Formula, Symmetry, System, Functional, Remark, Result
ordered K₀.₅Na₀.₅TlO, Cm, -, r2SCAN, -, volume per atom 22.0 Å^3/atom
Co₂La₂B₃C, P1, -, HSE06, -, calculated electronic band gap 0.00 eV
AuBa₂N, R3̄m, "(112̄0) surface, 6.0 Å thick", PBEsol, -, electron affinity χ 2.57 eV
Pt₅Co, Cmmm, "(010) surface, 17.4 Å thick", r2SCAN+rVV10, -, mean density of states in a window of roughly ±0.2 eV centred on E_F 0.984 states/eV per atom; spin polarisation of the electronic states near the Fermi level -8.09 %; largest local spin magnetic moment μ_spin 2.358 Bohr magnetons
Cu₄PdTa, F4̄3m, "neutral point defect V_Pd, vs. pure elements, 24 atoms/cell", PBEsol, -, E_form 3.41 eV
RbGaSbH, P3m1, "(11-20) surface, 4.4 Å film", LDA, doubtful: it includes the strain energy of another functional's geometry, surface formation energy 0.51 J/m2
Zn₆MgTe₇, R3m, "point defect Ga_Zn (site 5 of 6), substitution level 1/18", vdW-DF-cx, -, calculated largest energy gap near the Fermi level 0.793 eV; calculated E_LUMO − E_HOMO 0.000 eV
cubic perovskite MoBaO₃, Pm3̄m, "point defect Sc_Ba, Sc doping level: 14.3%", HSEsol, doubtful: the cell's symmetry or starting geometry may have kept it from a lower structure, mean density of states in a window of roughly ±0.4 eV centred on E_F 0.367 states/eV per atom
FeTlBr₄, Pnna, "(001) surface, 15.2 Å thick", HISS, not the ground state, calculated electronic band gap 3.41 eV
Ag₂LaSrGe₂, P3̄m1, "(112̄0) surface, 9.1 Å thick", HSE06, doubtful: it includes the strain energy of another functional's geometry, surface formation energy 1.01 J/m2
PtNb₂Si₂, C2/m, "neutral point defect Oᵢ, vs. pure elements, 30 atoms/cell", HSE06, doubtful: it includes the strain energy of another functional's geometry, E_form -1.30 eV
wurtzite MgSe, P63mc, "Rh substituting for Mg, 1 in 24", PBEsol, -, substitution energy E_sub 4.15 eV
Mg3La3AuIn2, P-62m, "(10-10) surface, 6.6 Å film", BLYP, doubtful: it includes the strain energy of another functional's geometry, surface formation energy 0.82 J/m2
Cd₂BaLi₂SiGe, C2/m, -, r2SCAN, -, calculated electronic band gap 0.00 eV
PdNiSi, P6̄2m, -, r2SCAN, -, volumetric mass density 8.490 g/cm^3; mean nearest-neighbour (NN) spacing 2.419 Å; cell length a 6.563 Å; unit cell dimension c 3.039 Å; average distance between Pd and its 4 nearest neighbours 2.384 Å; average distance between Ni and its 4 nearest neighbours 2.538 Å
Pb₂SrTe₃, C2/m, -, r2SCAN, -, cell length a 8.073 Å; lattice parameter b 14.04 Å; unit cell dimension c 4.668 Å
ordered Cs₀.₅Rb₀.₅CdP, P3̄m1, "point defect Ge_P, substitution level 1/8", SevenNet-l3i5+D3(BJ) (machine-learned potential), -, substitution energy E_sub 0.98 eV
Sr3Mg2Al4, C2/m, "(010) surface, 7.2 Å film", HSE06, -, calculated electronic band gap 0.00 eV
AlNiPt₂Co₂, -, "(110) slab, about 8 Å thick, with boron in place of the outermost aluminum", HSE06, -, calculated electronic band gap 0.00 eV
ordered Ga₀.₇₅Al₀.₂₅As, P3m1, "(112̄0) surface, 8.0 Å thick", PBE0@PBE, -, ionization potential 5.99 eV
Cu3AgN4C4O4, P-1, -, TM, doubtful: it includes the strain energy of another functional's geometry, formation energy 0.40 eV/atom
Fe2NiGa, F-43m, -, OFR2, -, mean density of states in a window of roughly ±0.4 eV centred on E_F 0.541 states/eV per atom; spin polarisation of the electronic states near the Fermi level -14.11 %; largest local spin magnetic moment μ_spin 2.647 Bohr magnetons
Sn₄AuAg₃, Cmce, -, r2SCAN, -, average distance between Ag and its 8 nearest neighbours 2.863 Å
AlMnCrTi, F4̄3m, -, r2SCAN, doubtful, volume per atom 13.8 Å^3/atom
InSbF6, C2/m, "Ti substituting for In, 1 in 4", r2SCAN+rVV10, -, calculated largest energy gap near the Fermi level 2.800 eV; calculated E_LUMO − E_HOMO 0.797 eV
β-trigermanium tetranitride, -, "(101̄0) surface, 13.9 Å thick", HSE06, -, calculated electronic band gap 2.69 eV
In5Sn, R32, "(10-10) surface, 4.9 Å film", LDA, doubtful, mean density of states in a window of roughly ±0.2 eV centred on E_F 0.418 states/eV per atom
Sc₃Sb₂S, P3̄m1, "(112̄0) surface, 3.9 Å thick", PBEsol, -, surface formation energy 0.95 J/m2
MnGdSb₂O₈, P2, -, optB86b-vdW+U+SOC, -, calculated electronic band gap 0.00 eV
Ga₃FeMg₂, Cmcm, -, PET-OMat-S (machine-learned potential), -, polycrystalline shear modulus in the Voigt-Reuss-Hill approximation 37.03 GPa; Young's modulus (Voigt–Reuss–Hill average) 97.70 GPa; ν_VRH 0.319; polycrystalline P-wave velocity 5.099 km/s; aggregate shear-wave velocity V_S 2.628 km/s; elastic Debye temperature θ_D 346.3 K
HfIrCuAl, F-43m, "Zr substituting for Hf, 1 in 8", PBEsol, -, substitution energy E_sub 0.06 eV
In₂AlSe₃, P1, "two-dimensional (2D) nanosheet, 2-layer stack", HSE06+D3, -, calculated electronic band gap 2.36 eV